Calculated properties

Compound; Space group; Case; Theory; Remark; Isotropic ²⁹Si hyperfine coupling a [MHz]; Axial ²⁹Si hyperfine coupling b (A∥ = a + 2b) [MHz]
4H-SiC; P63mc; interstitial Mo, 4H polytype, charge +3, spin 3/2, about C3v symmetry, nucleus: Si with 4 C at 1.87 to 1.88 Å, 3.97 Å from the atom with the most spin, mean of 3 alike; DD-PBE0 on HSE06 geometries; "the ground state is unsure; the isotropic part lacks core polarization"; 4.47; 0.13